r2SCAN+rVV10 predicts that monoclinic RuHCl$_6$ [C2/m, no. 12] has an electron mass (at 6° from [101]) of 5.1 m_e, an electron mass (along b) of 6.7 m_e and an electron mass (at 4° from [10−1]) of 8.2 m_e.
r²SCAN gives rhombohedral Y$_2$ZnTiO$_6$ [R3, no. 146] an electron mass (in the ab plane) of 5.3 m_e and an electron mass (along c) of 3.8 m_e.
r²SCAN gives MgGaAlF6 [P312] an electron mass (in the ab plane) of 1.0 m_e and an electron mass (along c) of 1.4 m_e.
r²SCAN gives rhombohedral K$_3$PbIrO$_6$ [R$\bar{3}$c, no. 167] an electron mass (in the ab plane) of 21 m_e and an electron mass (along c) of 5.2 m_e.
r²SCAN gives orthorhombic Ba$_4$InTaO$_8$ [Cmmm, no. 65] an electron mass (along a) of 0.51 m_e, an electron mass (along c) of 0.52 m_e and an electron mass (along b) of 0.78 m_e.
r2SCAN+U predicts that AcMo(PO4)2 [P-3] has an electron mass (in the ab plane) of 7.0 m_e and an electron mass (along c) of 11 m_e.
r2SCAN+rVV10 predicts that monoclinic antimony triselenide [P2$_1$/m, no. 11] has an electron mass (along b) of 0.14 m_e, an electron mass (at 31° from the normal to the ab plane) of 0.21 m_e and an electron mass (at 31° from a) of 0.39 m_e. In experiments on Sb2Se3 (Pnma), the electron mass is 2.2 m_e.
r²SCAN gives monoclinic Na$_3$Tm$_2$ScO$_6$ [C2/m, no. 12] an electron mass (along b) of 0.91 m_e, an electron mass (at 6° from the normal to the bc plane) of 1.1 m_e and an electron mass (at 6° from c) of 1.5 m_e.
r2SCAN+U gives SrMn4O8 [C2/m] an electron mass (along a) of 0.90 m_e, an electron mass (along b) of 2.1 m_e and an electron mass (normal to the ab plane) of 11 m_e.
r²SCAN gives monoclinic NaGd$_2$RuO$_6$ [P2$_1$/c, no. 14] an electron mass (along b) of 3.1 m_e and an electron mass (at 21° from the normal to the bc plane) of 3.9 m_e.
r²SCAN predicts that trigonal Cs$_3$AcNp$_2$O$_9$ [P$\bar{3}$m1, no. 164] has an electron mass (in the ab plane) of 5.0 m_e and an electron mass (along c) of 49 m_e.
r2SCAN+U gives trigonal PbUCl$_6$ [P$\bar{3}$1c, no. 163] an electron mass (in the ab plane) of 14 m_e and an electron mass (along c) of 8.5 m_e.